Calculated properties

rev-vdW-DF2 run on reaction Ni(CH3CH(CH2)CH3)Cl* → NiCl* + CH3CH(CH2)CH3* on Al-terminated Ni2Al3(10-11) finished: dTS(Ni-C), breaking bond = 2.50 Å, magnitude of the imaginary vibrational wavenumber at the saddle point, slab kept rigid = 59 cm⁻¹, net QTAIM charge on the adsorbate in the transition state = -2.84 e, E_ZPE(TS) − E_ZPE(IS) = 0.00 eV